Calculated properties

orthorhombic Ti3Ge (Cmcm, No. 63) was studied in r²SCAN, where its modulus of elasticity in shear equals 57 GPa and its Young's modulus (Y) equals 150 GPa. cubic Ti3SnN (Pm-3m, No. 221) was studied in r²SCAN, where its spectral width of the hyperbolic region equals 0.00 eV, its CIELAB chroma equals 12, its CIELAB L* equals 79.3, its CIELAB red–green component equals -2, its b* value equals 12 and its plasma energy (minimum over polarisation directions) equals 3.53 eV.